Computed values

Q: What does ωB97M-V without VV10//ωB97X-D3(BJ) give for gaseous MoCpH(CO) (name: carbonyl(cyclopentadienyl)hydridomolybdenum)?
A: The permanent electric dipole moment is 4.08 D.

Q: What does scalar-relativistic LDA give for the indium–antimony neutral-atom pair in isolation (state: lowest found, energy reference: free atoms) (remark: not checked against measurements)?
A: The potential energy of interaction with the atoms 0.8 Å apart is 700.3 eV, the potential energy of interaction with the atoms 0.9 Å apart is 446.3 eV, the potential energy of interaction with the atoms 1 Å apart is 282.8 eV, the potential energy of interaction with the atoms 1.1 Å apart is 178.6 eV, the potential energy of interaction with the atoms 1.2 Å apart is 113.2 eV and the potential energy of interaction with the atoms 1.3 Å apart is 72.22 eV.

Q: What does PBE0-D3(BJ)//ωB97X-D3(BJ) give for gaseous BCl2Br (name: bromodichloroborane) (remark: not checked against measurements)?
A: The adiabatic electron affinity (AEA) is 0.72 eV and the anion vertical electron detachment energy (VEDE) is 1.90 eV.

Task: estimate the LDA result for Ba-substituted Ruddlesden-Popper Sr₃Ti₂O₇ (4 Ba on Sr sites per 2 f.u.) (lowest arrangement found, stress-free, space group I4/mmm, the ideal Ruddlesden-Popper cell's axes a ≤ b) (remark: not checked against measurements; functionals disagree on whether it's polar; includes local shifts around the defects).
Answer: ionic polarization calculated from formal charges 0.0 μC/cm2